Simulation summary

Crystal  Symmetry  Case  Functional  Remark  Result
tetragonal As2 Ca2 Cl2 O1 Ti2  #139  -  DFT-PBEsol  -  unit-cell edge length a 4.127 Å; lattice constant c 19.62 Å; mass density 4.101 g cm⁻³; ⟨d_NN⟩ 2.493 Å; shortest As–neighbor distance in the first coordination shell 2.711 Å; largest As–ligand distance in the first coordination shell 2.711 Å
orthorhombic Cd9 Li1  #47  -  optB88-vdW  -  average DOS within approximately ±0.2 eV of the Fermi level 0.324 states/eV per atom
rhombohedral Ag1 Co2 Ge4  #166  -  PET-OMat-S (machine-learned potential)  -  ΔH_f -0.07 eV/atom
Ti3Cr3CN5  P3m1  -  DFT-HSE06  -  calculated band gap 0.00 eV
C8H8BrNS2  P21  -  r²SCAN+D3(BJ)  doubtful  orientationally averaged effective hole mass (harmonic average) 5.980 mₑ
Hf2SSe3  Pm  -  r²SCAN+rVV10  -  orientationally averaged effective hole mass (harmonic average) 0.290 mₑ
cubic Ag1 La1 Pt4  #216  -  DFT-r2SCAN  -  ν_H 0.332; longitudinal wave speed c_L in a polycrystal 4.085 km/s; transverse wave speed c_T in a polycrystalline solid 2.047 km/s; elastic-constant Debye temperature T_D 258.2 K
Ni5Sn2  P4/mmm  on the lattice of Pt5Sn2  DFT-r2SCAN  -  second-order elastic constant C33 54.42 GPa; second-order elastic constant C44 26.61 GPa; ν_H 0.174; longitudinal wave speed c_L in a polycrystal 2.867 km/s; transverse wave speed c_T in a polycrystalline solid 1.801 km/s; elastic-constant Debye temperature T_D 227.2 K
monoclinic Fe2 O8 Ti3  #12  -  DFT-r2SCAN  -  magnetization M 0.62 μB/atom
tetragonal Cu1 Fe1 O3 Se1 Sr2  #129  -  HSE03  -  magnetization M 0.62 μB/atom
trigonal Pt2 S3 Se3 Sn1  #156  -1.6% biaxial strain in the (0001) plane  HSE06+D3  -  strain along the (0001) plane normal 2.458 %
cubic Ge1 Ta1  #198  -  DFT-r2SCAN  -  average DOS within approximately ±0.2 eV of the Fermi level 0.284 states/eV per atom